Crystal	Case	Functional	Remark	Potential step at an electron density of 3×10¹³ cm⁻² [mV]
4-layer stack of InSe in AbbA BccB AbbA BccB stacking	site order bottom to top, uppercase = anion, symmetric double-gate doping, T$_{el}$ = 300 K, fixed ions, ΔV = V$_{vac}$(top) − V$_{vac}$(bottom), each extrapolated to the midplane of the outermost atoms	DFT-LDA	the same calculation in r2SCAN+rVV10 missed its lab check	-16.0
bilayer In$_2$S$_3$ in the α-In$_2$Se$_3$ structure with oppositely polarized layers (tetrahedral sides inward, AcBbA BcCaB stacking)	site order bottom to top, uppercase = anion, symmetric double-gate doping, T$_{el}$ = 300 K, fixed ions, ΔV = V$_{vac}$(top) − V$_{vac}$(bottom), each extrapolated to the midplane of the outermost atoms	rev-vdW-DF2 with spin-orbit coupling	the same calculation in r2SCAN+rVV10 missed its lab check	-2.5
polar AbA BcB configuration of parallel bilayer WS$_2$	site order bottom to top, uppercase = anion, symmetric double-gate doping, T$_{el}$ = 300 K, fixed ions, ΔV = V$_{vac}$(top) − V$_{vac}$(bottom), each extrapolated to the midplane of the outermost atoms	DFT-LDA	the same calculation in r2SCAN+rVV10 missed its lab check	-37.7
antiparallel SnSe$_2$ homobilayer with the stacking sequence AbC AcB	site order bottom to top, uppercase = anion, symmetric double-gate doping, T$_{el}$ = 300 K, fixed ions, ΔV = V$_{vac}$(top) − V$_{vac}$(bottom), each extrapolated to the midplane of the outermost atoms	rev-vdW-DF2	the same calculation in r2SCAN+rVV10 missed its lab check	-6.4
antiparallel ZrSe$_2$ homobilayer with the stacking sequence AbC AcB	site order bottom to top, uppercase = anion, symmetric double-gate doping, T$_{el}$ = 300 K, fixed ions, ΔV = V$_{vac}$(top) − V$_{vac}$(bottom), each extrapolated to the midplane of the outermost atoms	r²SCAN+rVV10	this method missed its lab check	14.2
4-layer WSe$_2$ with AbA BcB CaC AbA stacking	site order bottom to top, uppercase = anion, symmetric double-gate doping, T$_{el}$ = 300 K, fixed ions, ΔV = V$_{vac}$(top) − V$_{vac}$(bottom), each extrapolated to the midplane of the outermost atoms	r²SCAN+rVV10	this method missed its lab check	-17.6
Janus MoSSe homobilayer with atomic sequence Se-Mo-S-S-Mo-Se and stacking sequence AbA BcB from bottom to top	site order bottom to top, uppercase = anion, symmetric double-gate doping, T$_{el}$ = 300 K, fixed ions, ΔV = V$_{vac}$(top) − V$_{vac}$(bottom), each extrapolated to the midplane of the outermost atoms	rev-vdW-DF2 with spin-orbit coupling	the same calculation in r2SCAN+rVV10 missed its lab check	-27.9
Janus WSSe homobilayer with atomic sequence Se-W-S-S-W-Se and stacking sequence AbA BcB from bottom to top	site order bottom to top, uppercase = anion, symmetric double-gate doping, T$_{el}$ = 300 K, fixed ions, ΔV = V$_{vac}$(top) − V$_{vac}$(bottom), each extrapolated to the midplane of the outermost atoms	DFT-LDA	the same calculation in r2SCAN+rVV10 missed its lab check	-43.3
a parallel bilayer of MoSe2 on WSe2 in AbA CaC stacking	sites lettered from the bottom, anions in capitals, strained to a common lattice, doped by two symmetric gates, carriers at 300 K, atoms held fixed, steps are vacuum above minus below, each extrapolated to the plane midway between the outermost atoms	DFT-LDA	the same calculation in r2SCAN+rVV10 missed its lab check	-69.9
R-stacked WS$_2$(top)/MoS$_2$(bottom) bilayer in the AbA BcB registry	sites lettered from the bottom, anions in capitals, strained to a common lattice, doped by two symmetric gates, carriers at 300 K, atoms held fixed, steps are vacuum above minus below, each extrapolated to the plane midway between the outermost atoms	rev-vdW-DF2	the same calculation in r2SCAN+rVV10 missed its lab check	148.0